Simulation summary

Q: What does r2SCAN on r2SCAN+rVV10 geometries give for a C atom (in C2H7HfO2; bonded to 3 H and O; one of 2 alike) of the adsorbed product of the step O-Hf(OMe)3* → O-HfH(OMe)2* + H2C=O (earlier: Hf(OMe)4 monomer binds at O-H and loses OMe as MeOH) on SiO2(101) (α-cristobalite, single SiOH: 4.9 nm⁻²) (adsorbate coverage of 0.61 per nm²) (remark: the product may have lower forms)?
A: The ground-state partial charge on C from Bader analysis is 0.57 e, the Bader charge of C with the core hole (hole charge included) is -0.57 e, the gain in QTAIM electron population of the adsorbate due to the core hole (exaggerates the charge transfer) is 0.11 and the peak-to-peak variation of the initial-state carbon 1s shift among like atoms is 0.22 eV.

Q: What does r2SCAN on r2SCAN+rVV10 geometries give for a C atom (bonded to H, C and S; one of 2 alike) of intact adsorbed thiophene on hydroxylated monoclinic HfO2(-111), with 2.3 terminal OH and 2.3 bridging OH per nm² (coverage 0.76 per nm²)?
A: The ground-state partial charge on C from Bader analysis is -0.23 e, the Bader charge of C with the core hole (hole charge included) is -1.26 e and the gain in QTAIM electron population of the adsorbate due to the core hole (exaggerates the charge transfer) is 0.13.

Q: What does r2SCAN on r2SCAN+rVV10 geometries give for a C atom (bonded to 3 H and C; one of 2 alike) of intact adsorbed 3-hexyne on Ru(0001) with one fcc-bound H atom per top-layer Ru atom (adsorbate coverage of 0.99 per nm²) (remark: at best metastable, as a reacted form is lower; a bond of the surface opens)?
A: The ground-state partial charge on C from Bader analysis is 0.03 e, the Bader charge of C with the core hole (hole charge included) is -1.10 e and the gain in QTAIM electron population of the adsorbate due to the core hole (exaggerates the charge transfer) is 0.43.